Q: What does r²SCAN give for orthorhombic intermetallic Ti4Mn3Co [Pmmm]?
A: The mean Bader atomic volume of titanium is 10.4 Å³, the mean Bader atomic volume of manganese is 16.9 Å³ and the mean Bader atomic volume of cobalt is 17.3 Å³.

Q: What does r²SCAN+rVV10 shifted to the HSE06 gap give for monoclinic thallium silver cadmium chloride (TlAgCd2Cl8) [P2/m]?
A: The n (λ = 589 nm, E at 16° to a) is 2.10, the refractive index at 17° from [001] at a wavelength of 589 nm is 2.14 and the index of refraction for b-polarized light (589 nm) is 2.15.

Q: What does r²SCAN give for orthorhombic dysprosium nickel germanide (DyNiGe) [Pnma]?
A: The ρλ along the worst axis is 22.0 ×10⁻¹⁶ Ω m².

Q: What does r²SCAN+rVV10 give for Sr3Cu2O4Br2 [I4/mmm]?
A: The E(VB) − E(VB−1) in the spin channel of the valence-band maximum is 0.00 eV.

Task: estimate the r²SCAN result for monoclinic intermetallic La3Pd4Ga2 [C2/m].
Answer: Fermi-level DOS projected onto La 5d orbitals (per eV per La atom) 0.94, Fermi-level DOS projected onto La 4f orbitals (per eV per La atom) 0.11, Fermi-level DOS projected onto Pd 4d orbitals (per eV per Pd atom) 0.19, Fermi-level DOS projected onto Ga 4s orbitals (per eV per Ga atom) 0.047 and Fermi-level DOS projected onto Ga 4p orbitals (per eV per Ga atom) 0.89

Q: What does r²SCAN give for orthorhombic intermetallic Sr4IrSn8 [Pmm2]?
A: The cell volume per atom is 30.0 Å^3/atom.

Q: What does r²SCAN give for La6MgCu2 [Immm]?
A: The formation energy is -0.07 eV atom⁻¹.

Task: estimate the r²SCAN with spin–orbit coupling result for orthorhombic RbSnO(AsO4) [Pna21].
Answer: energy separation of the spin-split valence bands 0.00 meV and spin splitting of the conduction band 0.00 meV

Task: estimate the HSE result for rhombohedral barium lead cerium oxide (Ba2PbCeO6) [R-3].
Answer: calculated electronic band gap 3.69 eV

Q: What does r²SCAN+rVV10 give for hexagonal GdHIBr [P63mc]?
A: The cell volume per atom is 24.8 Å^3/atom.

Task: estimate the r²SCAN result for the Mössbauer signal from 121Sb nuclei in orthorhombic vanadium aluminum tin antimonide (V12AlSn2Sb) [Pmmm].
Answer: Sb IS vs. InSb 3.41 mm/s, e²qQ for Sb -1.05 mm/s, electric field gradient Vzz at Sb 2.39 ×10²¹ V/m² and asymmetry parameter of the electric field gradient at Sb 0.28

Q: What does r²SCAN+rVV10 shifted to the HSE06 gap give for TlHg3Cl7 [C2/m]?
A: The lowest photon energy with direct absorption coefficient α_dir ≥ 1 μm⁻¹ is 3.94 eV, the calculated offset of the absorption onset above the band gap is 0.75 eV, the lowest photon energy with direct absorption coefficient α_dir ≥ 10 μm⁻¹ is 4.38 eV, the α_direct at λ = 589 nm is 0.00 per μm and the limiting efficiency of a 0.5-micrometre-thick solar cell based on the direct absorption spectrum is 0.1 %.

Task: estimate the r²SCAN+rVV10 result for rhombohedral La2SiTe [R-3m].
Answer: mean Bader atomic volume of lanthanum 24.3 Å³, mean Bader atomic volume of silicon 37.7 Å³ and mean Bader atomic volume of tellurium 43.4 Å³

Q: What does r²SCAN+U shifted to the HSE06 gap give for Mg6ZnCoO8 [P4/mmm]?
A: The n∞ is 1.79, the high-frequency dielectric constant is 3.21, the n(589 nm) is 1.82, the birefringence Δn at long wavelengths is 0.017, the birefringence Δn at 589 nm is 0.021 and the V-number is 48.

Q: What does r²SCAN give for monoclinic sodium manganese vanadium selenide (Na2MnVSe4) [P2/m]?
A: The total magnetic moment per atom is 0.75 Bohr magnetons per atom.

Q: What does r²SCAN give for monoclinic lanthanum magnesium germanide (La4MgGe2) [Cc]?
A: The plasma frequency ωp is 1.00 eV, the √⟨v_F²⟩ is 1.31 ×10⁵ m/s, the λ × ρ0 is 70.5 ×10⁻¹⁶ Ω m², the min. plasma freq. is 0.96 eV, the max. plasma freq. is 1.04 eV and the best-axis ρλ is 66.5 ×10⁻¹⁶ Ω m².